First-principles data

compound & space group & functional & calculated direct band gap [eV] & calculated E$_{g}$^SOC [eV] \\
\hline
BaTeO$_{2}$F$_{4}$ & P1, #1 & HSE06 hybrid DFT & 4.56 & 4.57 \\